Simulation summary

r2SCAN+rVV10 gives the (111) Ag3TaTe4 surface (P-43m) (Ta-terminated, with 4 Te beneath and, on the other side, terminated by 3 Ag, with 4 Te beneath) a surface energy γ̄ (mean of top and bottom surfaces) of 0.60 J m-2 and a tensile surface stress averaged over both faces and all in-plane directions of 0.2 N/m.
r2SCAN with HSE06 band edges gives Na on Cs's site in CsNO2 (P3121) a ZPL energy for electron capture by the +1 charge state of 2.73 eV, a reorganisation energy λ for electron capture by a centre of charge +1 of 1.49 eV, an avg. phonon energy (e⁻ capture at q = +1) of 121 meV, a classical electron capture barrier for charge state +1 of 0.26 eV, an emission maximum assuming radiative electron capture by a center of charge +1 of 1.25 eV and a full width at half maximum of the emission band at 300 K for electron capture at charge +1 of 1.01 eV.
r2SCAN+rVV10 gives HgSn3SbP (P2_1/m) a V/N of 27 Å³ per atom.
r²SCAN predicts that Pb4Zr3TiO12 (I4mm) has a V/N of 14 Å³ per atom.
r2SCAN with HSE06 band edges gives N on S's site in Bi3In4S10 (P-1) (site 2i at 0.37 0.52 0.9, in the growth that favours it most) a defect formation energy of the +3 charge state for EF at the valence band edge of 0.90 eV, a defect formation energy of the +2 charge state for EF at the valence band edge of 1.55 eV, a defect formation energy of the +1 charge state for EF at the valence band edge of 2.80 eV and a defect formation energy of the -1 charge state for EF at the valence band edge of 3.09 eV.
HSE06 gives an In substitutional on Li (InLi) in ferroelectric LiNbO3 (remark: further charges may be stable) a zero-phonon line energy E_ZPL for capture of a hole by the defect with charge +1 of 4.33 eV, a relaxation energy for hole capture in charge state +1 of 0.47 eV, a mean phonon energy Eph for capture of a hole by the +1 charge state of 67 meV, a S (Huang–Rhys, lower bound) for h⁺ capture at q = +1 of 7.0, a classical barrier height Eb for nonradiative h⁺ capture at q = +1 of 7.94 eV and an emission peak energy for radiative hole capture in charge state +1 of 3.86 eV.
r2SCAN+rVV10 gives the (10-11) RbMgCl3 surface (P6_3/mmc) (terminated by Cl (out of RbCl3), with RbCl beneath, from the bulk band edges) a VBM depth below vacuum of 7.2 eV.
r2SCAN with HSE06 band edges predicts that an O vacancy (Vac_O) in wolframite-type InVO4 (P2/c) (site 4g at 0.29 0.4 0.04) (remark: further charges may be stable) has a number of unpaired electrons per defect of charge +2 of 0.00, a number of unpaired electrons per defect of charge +1 of 1 and a number of unpaired electrons per defect of charge 0 of 0.00.
r2SCAN+rVV10 gives the (101) surface of LiSrSb (Pnma) (ending in Sb over 2 Sr, from the bulk band edges) a VBM depth below vacuum of 3.1 eV.
r2SCAN with HSE06 band edges predicts that a H interstitial (H_i) in ZrO2 (Pca2_1) (in the growth that favours it most) has a defect formation energy E^f for a mid-gap Fermi level of 0.87 eV.
HSE06 predicts that a random solid solution of Ca4Bi0.467As1.533O (I4/mmm) has a calculated band gap of 1.8 eV.
r2SCAN+rVV10 predicts that the (101) Sb2F7 surface (P2_1/m) (F-terminated, with 3 F beneath, from the bulk band edges) has a VBM depth below vacuum of 8.5 eV.
r²SCAN gives CrNiP (Pnma) a V/N of 12 Å³ per atom.
r²SCAN gives the Si-Sn pair (SiGa–SnGa) in InGaZnO4 (P2/m) (an ordered alloy) a lowest energy found relative to the nearest-neighbour configuration for defects 4.51 Å apart in charge state +2 of -0.08 eV and a lowest energy found relative to the nearest-neighbour configuration for defects 4.61 Å apart in charge state +2 of -0.06 eV.
DD-RSH-CAM predicts that N on the In site (NIn) in InGaN2 (Pmc2_1) has an E(0/2+) - E_VBM of 1.06 eV and an E_CBM - E(0/2+) of 0.67 eV.
HSE06 gives the F-Hf pair (FO–HfGa) in beta-Ga2O3 (C2/m) a binding energy of the complex (F_O^{1+} + Hf_Ga^{1+} ⇌ (F_O–Hf_Ga)^{2+}, positive if bound) of -0.64 eV.
r²SCAN predicts that Ba2CuO3 (Immm) has an enthalpy of formation of -2.2 eV atom⁻¹.
HSE06 predicts that a C substitutional on P (CP) in PtSi3P2 (P1) (site 1a at 0.94 0.56 0.6) has an E(1-/0) - E_VBM of 0.01 eV and an E_CBM - E(1-/0) of 1.00 eV.
r2SCAN+rVV10 with HSE06 band edges gives a Co substitutional on Mg (CoMg) in α-Mg3Bi2 (P-3m1) (site 2d at 1/3 2/3 0.37) an E(1-/0) - E_VBM of 0.21 eV and an E_CBM - E(1-/0) of 0.03 eV.
r2SCAN with HSE06 band edges gives a H interstitial (H_i) in NbRhGe (F-43m) (in the growth that favours it most) a defect formation energy of the +1 charge state for EF at the valence band edge of 0.61 eV, a defect formation energy of the 0 charge state for EF at the valence band edge of 1.95 eV and a defect formation energy of the -1 charge state for EF at the valence band edge of 3.38 eV.
r2SCAN with HSE06 band edges gives a Co substitutional on Zr (CoZr) in La2Zr2O7 pyrochlore (in the growth that favours it most) (remark: further charges may be stable) a defect formation energy of the -3 charge state for EF at the valence band edge of 11.50 eV.
r2SCAN+rVV10 predicts that the (10-14) TlDyTe2 surface (R-3m) (Te-terminated, with TlDy beneath) (remark: 4f levels left out) has a calculated surface gap of 0.73 eV.
r2SCAN+rVV10 with HSE06 band edges predicts that a Se interstitial (Se_i) in cadmoselite (CdSe) (in the growth that favours it most) has a defect formation energy of the +2 charge state for EF at the valence band edge of 1.01 eV, a defect formation energy of the +1 charge state for EF at the valence band edge of 1.00 eV, a defect formation energy of the 0 charge state for EF at the valence band edge of 1.45 eV, a defect formation energy of the -1 charge state for EF at the valence band edge of 3.83 eV and a defect formation energy of the -2 charge state for EF at the valence band edge of 5.27 eV.
HSE06 gives the vacancy-H pair (V_Te–H_i) in ZnTe (F-43m) (remark: the host may rearrange around v_Te–H_i(-1); v_Te–H_i can rearrange into a lower defect) a total magnetization for charge state q = -1 of 0 μ_B.
HSE06 predicts that the (0001) ZnPtF6 surface (R-3) (terminated by a half-occupied layer of Zn, with 3 F beneath, from the bulk band edges) has a VBM depth below vacuum of 10.9 eV.
r2SCAN+rVV10 predicts that RbTaOCl4 (C2) has a dNN(Ta–O) of 1.82 Å, a dNN(Ta–Cl) of 2.38 Å and a dNN(Rb–Cl) of 3.25 Å.
r²SCAN predicts that the (001) surface of ThCr2Si2-type SrCo2Si2 (I4/mmm) (ending in half a plane of Sr over Si) has an average surface stress (fxx + fyy)/2 (positive in tension) of 1.3 N/m.
r2SCAN+rVV10 gives the (001) surface of Ca5Sb2As2 (Cmce) (ending in 2 Ca over Sb) a change in distance of the outermost Ca atoms from the slab midplane on relaxation of -0.25 Å.
r2SCAN with HSE06 band edges predicts that an O vacancy (VO) in Cu2MoO4 (Fddd) (in the growth that favours it most) has a defect formation energy of the 0 charge state for EF at the valence band edge of 2.52 eV, a defect formation energy of the -1 charge state for EF at the valence band edge of 4.38 eV and a defect formation energy of the -2 charge state for EF at the valence band edge of 6.83 eV.
r2SCAN with HSE06 band edges predicts that As on the In site (AsIn) in Li4InAsO6 (C2) (remark: further charges may be stable) has a zero-phonon line energy E_ZPL for capture of a hole by the defect with charge 0 of 2.65 eV, a relaxation energy for hole capture in charge state 0 of 1.35 eV, a mean phonon energy Eph for capture of a hole by the 0 charge state of 66 meV, a S (Huang–Rhys, lower bound) for h⁺ capture at q = 0 of 20.5, a classical barrier height Eb for nonradiative h⁺ capture at q = 0 of 0.31 eV and an emission peak energy for radiative hole capture in charge state 0 of 1.30 eV.
r2SCAN with HSE06 band edges gives Se vacancy in Zr2N2Se (P63/mmc) (remark: further charges may be stable) an E(1+/2+) - E_VBM of 1.08 eV and an E_CBM - E(1+/2+) of 0.08 eV.
r²SCAN gives the (001) ScTa4B6 surface (Cmmm) (terminated by a half-occupied layer of Ta2B4, with ScTa2B2 beneath) a work function Φ of 4.3 eV.